Calculated properties

formula, space group, theory, V/N [Å3/atom]
monoclinic TaVMoSi6 (tantalum vanadium molybdenum silicide), "P2, no. 3", DFT (r2SCAN), 13.5